Computed values

1. isolated Ir adatom on Ti(0001) at an A step (square microfacet): PBEsol (remark: the same calculation in r2SCAN+rVV10 missed its lab check on barriers; the adatom is metastable, as it's lower once it enters or rearranges the surface) ΔE$_{ES}$ for the hopping mechanism, E$_{TS}$(descent) − E$_{TS}$(terrace) 0.232 eV, Ehrlich-Schwoebel (ES) barrier, exchange mechanism, as descent saddle minus terrace saddle -0.009 eV